First-principles data

intermetallic CoCu (P63/mmc), (10-10) surface plane, film thickness 6.5 Å
functional: MEAM (force field)
surface formation energy: 1.56 J/m^2

intermetallic Cr3Fe4 (C2/m), (100) surface plane, film thickness 4.1 Å
functional: MEAM (force field)
surface formation energy: 2.49 J/m^2

CuPt-ordered Ga2AsSb (R3m), (11-20) surface plane, film thickness 8.3 Å
functional: PBEsol
surface formation energy: 0.55 J/m^2

bismuth arsenide (BiAs) (C2/m), (100) surface plane, film thickness 3.6 Å
functional: PBE
remark: doubtful: it includes the strain energy of another functional's geometry
surface formation energy: 0.11 J/m^2

RhCo (Amm2), (010) surface, 7.4 Å film
functional: PBE
remark: doubtful: it includes the strain energy of another functional's geometry
surface formation energy: 2.25 J/m^2

rock-salt HfC (Fm-3m), (110) surface plane, film thickness 6.6 Å
functional: PET-OMat-S (machine-learned potential)
surface formation energy: 3.28 J/m^2
experiment: HfC (phase not stated): mean surface energy 1.825 J/m² (1773 K, multiphase equilibrium)

tin oxide (SnO2) (P3221), (0001) surface plane, film thickness 8.5 Å
functional: PBE
surface formation energy: 0.40 J/m^2

NiCuIn (P3m1), (11-20) surface, 6.3 Å film
functional: PET-OMat-S (machine-learned potential)
surface formation energy: 1.04 J/m^2

KNa2AsO4 (I-42m), (100) surface, 14.3 Å film
functional: LDA
remark: doubtful: it includes the strain energy of another functional's geometry
surface formation energy: 0.70 J/m^2

bcc In, (110) surface plane, film thickness 7.9 Å
functional: PBEsol
surface formation energy: 0.39 J/m^2
experiment: In (I4/mmm): mean surface energy 0.6 J/m²

NbCrAlC (P-6m2), (11-20) surface, 7.4 Å film
functional: PBEsol
remark: doubtful
surface formation energy: 2.73 J/m^2

Na4IrO4 (I4/m), (001) surface, 9.5 Å film
functional: SevenNet-0 (machine-learned potential)
surface formation energy: 0.37 J/m^2

MgO (Fm-3m), (110) surface, 10.4 Å film
functional: rigid-ion Morse (force field)
surface formation energy: 2.02 J/m^2
experiment: MgO (Fm-3m): mean surface energy 1 J/m² (298 K)

zinc-blende GaN (F-43m), (110) surface, 11.1 Å film
functional: SevenNet-l3i5 (machine-learned potential)
surface formation energy: 1.66 J/m^2

FeNiB2 (Pmn21), (100) surface, 7.7 Å film
functional: RPBE
remark: doubtful: it includes the strain energy of another functional's geometry
surface formation energy: 2.86 J/m^2

rock-salt BaO (Fm-3m), (001) surface plane, film thickness 11.2 Å
functional: rev-vdW-DF2
remark: doubtful: it includes the strain energy of another functional's geometry
surface formation energy: 0.46 J/m^2